{"compound": "triclinic NiSnF4", "space_group": "P-1", "method": "r²SCAN+U shifted to the HSE06 gap", "static refractive index n(0)": 1.79, "high-frequency dielectric constant": 3.19, "n at 589 nm": 1.83, "long-wavelength birefringence": 0.089, "birefringence at a wavelength of 589 nm": 0.112, "Abbe number Vd": 25}
{"compound": "BaAgInP2", "space_group": "C2/m", "method": "r²SCAN+rVV10", "E_form [eV/atom]": -0.59}
{"compound": "orthorhombic ScPdAl", "space_group": "Pnma", "method": "r²SCAN", "N_3d(EF) of Sc in states/(eV·Sc atom)": 0.64, "N_4d(EF) of Pd in states/(eV·Pd atom)": 0.12, "N_3p(EF) of Al in states/(eV·Al atom)": 0.38}
{"compound": "K3AgSn3Se8", "space_group": "P4/nbm", "method": "r²SCAN+rVV10 shifted to the HSE06 gap", "calculated absorption edge offset above Eg [eV]": 0.26, "optical absorption edge at 10 μm⁻¹ (direct transitions only) [eV]": 2.48, "linear absorption coefficient (direct transitions, 589 nm) [per μm]": 0.11, "limiting efficiency of a 0.5-micrometre-thick solar cell based on the direct absorption spectrum [%]": 15.0}
{"compound": "Pd9Ag2Sb", "space_group": "P4/mmm", "method": "r²SCAN", "Pd 4d PDOS per atom integrated over occupied states": 9.4, "barycentre of the filled part of the Pd 4d band referenced to the Fermi energy [eV]": -2.45, "Ag 4d PDOS per atom integrated over occupied states": 9.8, "barycentre of the filled part of the Ag 4d band referenced to the Fermi energy [eV]": -4.28, "Sb 5s PDOS per atom integrated over occupied states": 1.6, "barycentre of the filled part of the Sb 5s band referenced to the Fermi energy [eV]": -10.00}
{"compound": "orthorhombic Ni5Al2", "space_group": "Cccm", "method": "r²SCAN", "ωp [eV]": 2.81, "vF,rms [×10⁵ m/s]": 2.74, "interconnect figure of merit ρλ [×10⁻¹⁶ Ω m²]": 19.1, "lowest free-carrier plasma energy [eV]": 2.53, "ħω_p (max) [eV]": 3.18, "ρλ product along the best axis [×10⁻¹⁶ Ω m²]": 16.7}
{"compound": "monoclinic AgSb2O6", "space_group": "C2/m", "method": "r²SCAN", "Ag 4d PDOS per atom integrated over occupied states": 9.4, "VBM-referenced center of mass of the occupied Ag 4d partial DOS [eV]": -2.67, "Sb 5s PDOS per atom integrated over occupied states": 0.7, "VBM-referenced center of mass of the occupied Sb 5s partial DOS [eV]": -8.52, "Sb 5p PDOS per atom integrated over occupied states": 1.1, "VBM-referenced center of mass of the occupied Sb 5p partial DOS [eV]": -5.05}
{"compound": "MoF5", "space_group": "C2/c", "method": "r²SCAN+U+rVV10", "total magnetic moment per atom [μB per atom]": 0.17}